| Compound | Space group | System | Functional | Result |
|---|---|---|---|---|
| Bi3Te2Se2 | C2/m | (201) surface | r2SCAN+rVV10 | surface energy 0.3 J/m2 |
| MgRhSi (112) surface | Pnma | - | r²SCAN | work function 4.2 eV |
| In32O47S | C2 | - | r2SCANh | calculated band gap with spin-orbit coupling 2.18 eV; density 7.24 g/cm³; energy above competing phases 39 meV/atom |
| NaMgN | P4/nmm | neutral N vacancy, N-rich | r²SCAN | defect formation energy 2.5 eV |